According to DFT-r2SCAN, orthorhombic In6AgNi5 in Pmmm (+4.5% shear strain between [100] and [010]) has a calculated band gap of 0.00 eV.
According to r2SCAN0, trigonal ordered Si0.5Ge0.5 in P3m1 has a calculated band gap of 1.92 eV. In experiments on Si0.5Ge0.5 (alloy, amorphous), the optical gap is 1.43 eV (film, hydrogenated a-Si,Ge:H, about 50 at.% Ge, magnetron sputtered, Tauc plot).
At the DFT (LDA) level, h-BN in P63/mmc (+1% uniaxial strain along [11-20]) shows a calculated band gap of 3.34 eV. Experimentally, unstrained BN (h-BN, P63/mmc) has a band gap of 5.9 eV (approximate).
At the HSE06@PBE level, β-tin monoselenide in Cmcm (remark: doubtful: the k-points may have missed a band edge, or a crossing of bands) shows a calculated band gap of 0.62 eV. In the lab, SnSe (B29, Pnma) shows a band gap of 0.88 eV.
At the PBE+D3(BJ) level, tetragonal germanium disulfide in I-42d shows a calculated band gap of 2.21 eV. As measured, GeS2 (amorphous) has an optical gap of 3.15 eV.
At the DFT-PBE level, monoclinic ordered PbHgS0.5Se1.5 in Pm (on the lattice of Pb2Cd2SSe3) shows a calculated band gap of 0.00 eV.
At the DFT (LDA) level, monoclinic VBiMgO5 in P2_1/c (+1.6% biaxial strain in the (001) plane) shows a calculated band gap of 3.04 eV.
According to HSE06@PBE, hexagonal ordered In0.5Ga0.5S in P-6m2 (on the lattice of InGaSe2) has a calculated band gap of 1.18 eV.
At the HSE06@PBE level, cassiterite (tin dioxide) (+2% biaxial strain in the (001) plane, other dimensions held) shows a calculated band gap of 1.99 eV. In the lab, unstrained SnO2 (P42/mnm) shows a band gap of 3.6 eV (bulk).
According to DFT-PBEsol, TiNi3GeSi3 in Pm has a calculated band gap of 0.00 eV.
At the HSE06@PBE level, rhombohedral GaInO3 in R3c shows a calculated band gap of 3.29 eV. Experimentally, GaInO3 (β-Ga2O3 type, C2/m) has a band gap of 3.3 eV (approximate).
At the DFT-PBEsol level, trigonal ordered Ga0.75Al0.25P in P3m1 shows a calculated band gap of 1.35 eV.
According to GW (G0W0@PBE), Sc2CS in R3m has a calculated band gap of 1.28 eV.
According to DFT (LDA), AlBN2 in Pmm2 has a calculated band gap of 2.44 eV.
According to PBE0@PBE, Ba3ZrSn2O9 in P4/mmm (+2.4% biaxial strain in the (001) plane, other dimensions held) has a calculated band gap of 3.00 eV.
At the revTPSS level, trigonal Mg3O2Se in P-3m1 shows a calculated band gap of 0.00 eV.
According to optB88-vdW, InNbS4 in P-6m2 has a calculated band gap of 0.00 eV.
According to HSE06@PBE, tetragonal Pt2BaS3 in P4_12_12 (-1.6% biaxial strain in the (001) plane) has a calculated band gap of 1.95 eV.
According to optB88-vdW, tetragonal Ga5CoHf in P4/mmm has a calculated band gap of 0.00 eV.
According to DFT-PBE, Sc6AlInN8 in P2/m has a calculated band gap of 0.57 eV.
At the WC level, rhombohedral PdBeF6 in R-3 (-3.6% biaxial strain in the (0001) plane) shows a calculated band gap of 1.54 eV.
At the DFT-r2SCAN level, trigonal Ru3Mo in P3m1 shows a calculated band gap of 0.00 eV.
According to DFT-PBEsol, monoclinic ordered Sc0.5In0.5N in C2/m (+1.5% biaxial strain in the (001) plane) has a calculated band gap of 1.16 eV.
According to PBE+D3(BJ), orthorhombic BiSbS2I2 in Pmn2_1 (+1.5% uniaxial strain along [100]) has a calculated band gap of 1.57 eV.